DFT results

Compound	Space group	Case	Theory	Remark	Result	lab value
calcium rhodium indium antimonide (Ca2Rh4InSb3)	C222	Ge at the Sb position (5-fold site), 1 in every 9 substituted	vdW-DF-cx	-	density of states within about 0.4 eV of the Fermi energy 0.583 states/eV per atom	-
NiTa2F12	P-1	sheet, 2 layers	rVV10	-	net magnetization 0.13 μB per atom	-
HfCu4Zn4 intermetallic	I4/mmm	-	PET-MAD-S 1.6 (machine-learned potential)	doubtful: it relaxed to a cell whose proportions differ from the given one's by over 8%; without LO-TO splitting	maximum zone-center phonon frequency (no LO-TO splitting) 204 cm^-1	-
Hg2Zn3S4Se	I-4m2	neutral Se-on-Hg antisite, 30-atom cell, from the pure elements	PET-OMat-S (machine-learned potential)	-	formation energy 1.72 eV	-
Pt4B	R-3m	(0001) surface, 15.8 Å film	DFT (r2SCAN)	-	average nearest-neighbor distance 2.280 angstrom; slab thickness between the outermost nuclei 13.55 angstrom; shortest nearest-neighbor distance 2.146 angstrom	-
B8 aluminium arsenide	-	Bi at the Al position, 1 in every 18 substituted	DFT (LDA)	doubtful	density of states within about 0.4 eV of the Fermi energy 0.240 states/eV per atom	-
zinc bismuth oxide (ZnBi2O4)	C2/m	Ge at the Bi position, 1 in every 8 substituted	DFT (r2SCAN)	-	M_tot per cell 1 μB; largest single-site spin moment (m_max) 0.158 μB	-
InGa6P3As4	P1	neutral Ga vacancy defect (site 6 of 6), 28-atom cell, μi = μi(pure element)	PBEsol+D3(BJ)	doubtful: it includes the strain energy of another functional's geometry	formation energy 3.83 eV	-
Zn2Ga2N2SO	Pm	-	AK13	-	CBM effective mass 0.22 m₀	-
titanium molybdenum carbide (TiMoC)	R3m	(11-20) surface, 4.5 Å slab	DFT (r2SCAN)	-	density of states within about 0.2 eV of the Fermi energy 0.965 states/eV per atom	-
indium monophosphide	-	Te at the In position, 1 in every 16 substituted	rev-vdW-DF2	-	computed largest Eg near the Fermi energy 0.483 eV; computed occupied-unoccupied gap 0.000 eV	undoped InP (sphalerite, F-43m): band gap 1.3 eV
AgSO4	I-4	(100) surface, 11.7 Å film	DFT (r2SCAN)	-	average nearest-neighbor distance 1.596 angstrom; slab thickness between the outermost nuclei 10.56 angstrom; shortest nearest-neighbor distance 1.477 angstrom	-